DFT results

initially unpassivated copper (111) surface with chlorine adsorbed to an areal density of 4.6 atoms/nm², reaction 1/2 Cl2(g) → Cl(surface), A = 0.66 nm² per surface cell
functional: r2SCAN+rVV10
remark: this method missed its lab check
mean reaction energy (from zero up to this coverage): -2.33 eV
mean reaction energy (from 1.5 per nm² up to this coverage): -2.35 eV

H/Ge(100), coverage 12.5 H nm⁻², adsorbed on the clean p(2×2) buckled-dimer reconstruction, reaction H(g) → H(surface), A = 1.28 nm² per surface cell
functional: r2SCAN+rVV10
remark: this method missed its lab check on metals; a rebuilt layer, which a real surface needn't reach
mean reaction energy (from zero up to this coverage): -2.63 eV

β-Si3N4(0001) precovered with 6.0 F/nm² and 6.0 NH/nm², with 4.0 N/nm² each then replaced by 3 F, reaction N(surface) + 3 HF(g) → 3 F(surface) + NH3(g), A = 1.50 nm² per surface cell
functional: HSE06//r2SCAN+rVV10
remark: not checked against measurements; a rebuilt layer, which a real surface needn't reach
mean reaction energy (from zero up to this coverage): -2.70 eV
mean reaction energy (from 2.7 per nm² up to this coverage): -4.22 eV

initially bare α-MoO3(010), after adsorbing 1.5 HF per nm², reaction HF(g) → HF(surface, split or whole), 1.29 nm² cell
functional: HSE06//r2SCAN+rVV10
remark: not checked against measurements; the slab may be too thin
mean reaction energy (from zero up to this coverage): -0.18 eV
mean reaction energy (from 0.8 per nm² up to this coverage): -0.30 eV

pristine monoclinic HfO2(-111) slab after swapping 6.9 O atoms per nm² for 2 F atoms each, reaction O(surface) + 2 HF(g) → 2 F(surface) + H2O(g), A = 1.31 nm² per surface cell
functional: r2SCAN+rVV10
remark: not checked against measurements
mean reaction energy (from zero up to this coverage): -1.92 eV
mean reaction energy (from 5.3 per nm² up to this coverage): -1.40 eV

H-covered NiAl(110) at a coverage of 17.3 H atoms/nm², starting from the clean surface, reaction H(g) → H(surface), A = 0.92 nm² per surface cell
functional: RPBE//r2SCAN+rVV10
remark: r2SCAN+rVV10 missed its lab check
mean reaction energy (from zero up to this coverage): -2.28 eV

Si0.5Ge0.5(100)-(2×1) with one H per dimer atom, after Cl substitution of 4.9 H per nm², reaction H(surface) + 1/2 Cl2(g) → Cl(surface) + 1/2 H2(g), A = 1.23 nm² per surface cell
functional: RPBE//r2SCAN+rVV10
remark: r2SCAN+rVV10 missed its lab check on metals; one random arrangement of the alloy
mean reaction energy (from zero up to this coverage): -1.47 eV

initially unpassivated molybdenum (100) surface with chlorine adsorbed to an areal density of 7.6 atoms/nm², reaction 1/2 Cl2(g) → Cl(surface), A = 0.79 nm² per surface cell
functional: RPBE//r2SCAN+rVV10
remark: r2SCAN+rVV10 missed its lab check; r2SCAN+rVV10's magnetism here may be an artefact
mean reaction energy (from zero up to this coverage): -2.57 eV
mean reaction energy (from 5.1 per nm² up to this coverage): -2.04 eV